Simulation summary

formula, symmetry, functional, result
C9H9NNaO7PS, P-1, r2SCAN+rVV10, mean Bader charge on sulfur atoms 0.16 e
La2CF, R3m, DFT (r2SCAN), mean Bader charge on lanthanum atoms 1.45 e; mean Bader charge on carbon atoms -1.99 e; mean Bader charge on fluorine atoms -0.91 e
Hg3(PO4)Cl, P213, DFT (r2SCAN), mean Bader charge on mercury atoms 0.83 e; mean Bader charge on phosphorus atoms 3.84 e; mean Bader charge on oxygen atoms -1.44 e; mean Bader charge on chlorine atoms -0.57 e
CuBaSb2, Cmcm, r2SCAN+rVV10, mean Bader charge on barium atoms 1.28 e; mean Bader charge on copper atoms -0.10 e; mean Bader charge on antimony atoms -0.59 e
Sr2CoGaN, P4/mmm, DFT (r2SCAN), mean Bader charge on strontium atoms 1.31 e; mean Bader charge on cobalt atoms 0.18 e; mean Bader charge on gallium atoms -1.26 e; mean Bader charge on nitrogen atoms -1.55 e
Ba3Mg4Ge4, Immm, DFT (r2SCAN), mean Bader charge on barium atoms 1.13 e; mean Bader charge on magnesium atoms 1.42 e; mean Bader charge on germanium atoms -2.27 e
AgPd6Nb, P4/mmm, DFT (r2SCAN), mean Bader charge on niobium atoms 1.58 e; mean Bader charge on palladium atoms -0.28 e; mean Bader charge on silver atoms 0.10 e
La2PH3, P-3m1, DFT (r2SCAN), mean Bader charge on lanthanum atoms 1.78 e; mean Bader charge on phosphorus atoms -1.63 e; mean Bader charge on hydrogen atoms -0.64 e
La2Ti3O9, P-1, DFT (r2SCAN), mean Bader charge on lanthanum atoms 2.24 e; mean Bader charge on titanium atoms 2.28 e; mean Bader charge on oxygen atoms -1.26 e
Mg2ZnO3, Cc, DFT (r2SCAN), mean Bader charge on magnesium atoms 1.73 e; mean Bader charge on zinc atoms 1.24 e; mean Bader charge on oxygen atoms -1.57 e
Sr2VWO6, C2/m, r2SCAN+U, mean Bader charge on strontium atoms 1.63 e; mean Bader charge on vanadium atoms 1.95 e; mean Bader charge on tungsten atoms 2.84 e; mean Bader charge on oxygen atoms -1.34 e
BaCa2P2O8, R-3, DFT (r2SCAN), mean Bader charge on barium atoms 1.64 e; mean Bader charge on calcium atoms 1.66 e; mean Bader charge on phosphorus atoms 3.85 e; mean Bader charge on oxygen atoms -1.58 e
NiFe3, I4/mmm, DFT (r2SCAN), mean Bader charge on iron atoms 0.15 e; mean Bader charge on nickel atoms -0.46 e
Mg2Cu3Ge2, C2/m, DFT (r2SCAN), mean Bader charge on magnesium atoms 1.61 e; mean Bader charge on copper atoms -0.43 e; mean Bader charge on germanium atoms -0.97 e
Ga2Ru2YC, P4/mmm, DFT (r2SCAN), mean Bader charge on yttrium atoms 1.73 e; mean Bader charge on ruthenium atoms -0.19 e; mean Bader charge on gallium atoms -0.15 e; mean Bader charge on carbon atoms -1.05 e
AlK3Sb2, Ibam, r2SCAN+rVV10, mean Bader charge on potassium atoms 0.75 e; mean Bader charge on aluminum atoms 1.58 e; mean Bader charge on antimony atoms -1.91 e
MoLi2Cl6, R-3, r2SCAN+U+rVV10, mean Bader charge on lithium atoms 0.91 e; mean Bader charge on molybdenum atoms 2.01 e; mean Bader charge on chlorine atoms -0.64 e
Mn3Cr3B8, Pmm2, DFT (r2SCAN), mean Bader charge on chromium atoms 0.86 e; mean Bader charge on manganese atoms 0.89 e; mean Bader charge on boron atoms -0.65 e
SnGaZn2Pd4, P4/mmm, DFT (r2SCAN), mean Bader charge on palladium atoms -0.54 e; mean Bader charge on zinc atoms 0.49 e; mean Bader charge on gallium atoms 0.58 e; mean Bader charge on tin atoms 0.60 e
InYLa2O, P4/mmm, r2SCAN+rVV10, mean Bader charge on lanthanum atoms 1.07 e; mean Bader charge on yttrium atoms 1.29 e; mean Bader charge on indium atoms -1.90 e; mean Bader charge on oxygen atoms -1.52 e
In6Sr2Ba, P6/mmm, DFT (r2SCAN), mean Bader charge on barium atoms 1.25 e; mean Bader charge on strontium atoms 1.41 e; mean Bader charge on indium atoms -0.68 e
MoWSr2O6, P21/c, r2SCAN+U, mean Bader charge on strontium atoms 1.63 e; mean Bader charge on tungsten atoms 2.82 e; mean Bader charge on molybdenum atoms 2.00 e; mean Bader charge on oxygen atoms -1.35 e
Pd2Mg9La, I41/amd, DFT (r2SCAN), mean Bader charge on lanthanum atoms 1.20 e; mean Bader charge on magnesium atoms 0.96 e; mean Bader charge on palladium atoms -4.68 e
Sr5Zn2Ga5, C2/m, DFT (r2SCAN), mean Bader charge on strontium atoms 1.31 e; mean Bader charge on zinc atoms -0.60 e; mean Bader charge on gallium atoms -1.07 e
AlSc3Na4S8, R-3m, DFT (r2SCAN), mean Bader charge on sodium atoms 0.86 e; mean Bader charge on scandium atoms 1.89 e; mean Bader charge on aluminum atoms 2.35 e; mean Bader charge on sulfur atoms -1.43 e
SnPt2BaAs, P21/m, DFT (r2SCAN), mean Bader charge on barium atoms 1.33 e; mean Bader charge on platinum atoms -0.89 e; mean Bader charge on tin atoms 0.55 e; mean Bader charge on arsenic atoms -0.10 e
PtRhFe2, Cmmm, DFT (r2SCAN), mean Bader charge on iron atoms 0.75 e; mean Bader charge on rhodium atoms -0.57 e; mean Bader charge on platinum atoms -0.92 e
C16H20N2O2, P1, r2SCAN+rVV10, mean Bader charge on carbon atoms 0.26 e; mean Bader charge on hydrogen atoms 0.04 e; mean Bader charge on oxygen atoms -1.24 e; mean Bader charge on nitrogen atoms -1.29 e
Zr2MgN3, Pnma, DFT (r2SCAN), mean Bader charge on magnesium atoms 1.72 e; mean Bader charge on zirconium atoms 2.16 e; mean Bader charge on nitrogen atoms -2.01 e
Ti4Ir5Zn, P4/mmm, DFT (r2SCAN), mean Bader charge on titanium atoms 1.57 e; mean Bader charge on iridium atoms -1.36 e; mean Bader charge on zinc atoms 0.54 e
Ir2ScY2, P4/mbm, DFT (r2SCAN), mean Bader charge on yttrium atoms 1.61 e; mean Bader charge on scandium atoms 1.12 e; mean Bader charge on iridium atoms -2.17 e
Bi, Pnma, r2SCAN+rVV10, mean Bader charge on bismuth atoms 0.00 e